ωB97M-V//ωB97X-D3(BJ) predicts that gaseous Zr(SiH3)(NMe2)3 (name: tris(dimethylamido)(silyl)zirconium) has a Si 3p share of the orbital emptied by vertical ionization of 56 %, a Zr 4d share of the orbital emptied by vertical ionization of 13 %, a H 1s share of the orbital emptied by vertical ionization of 10 %, a Zr 5s share of the orbital emptied by vertical ionization of 5 %, a Si 3s share of the orbital emptied by vertical ionization of 5 % and a N 2p share of the orbital emptied by vertical ionization of 4 %.